Simulation summary

We ran GGA-PBEsol on C on O's site next to a vacancy of O in beta-Ga2O3 (space group C2/m) (in the lowest form on its migration path) (remark: a rival form or path lies close; not checked against measurements) and found that its lowest principal value of the elastic dipole (positive if it expands the crystal) (charge 0) is 8.2 eV, its middle principal value of the elastic dipole (positive if it expands the crystal) (charge 0) is 9.1 eV and its highest principal value of the elastic dipole (positive if it expands the crystal) (charge 0) is 12.0 eV.
We ran r²SCAN on Al vacancy in Al3Li (space group Pm-3m) (remark: not checked against measurements; its lowest form is Li vacancy plus Li on Al's site) and found that its binding energy (positive if they attract) (Li vacancy and Li on Al's site) is -0.01 eV.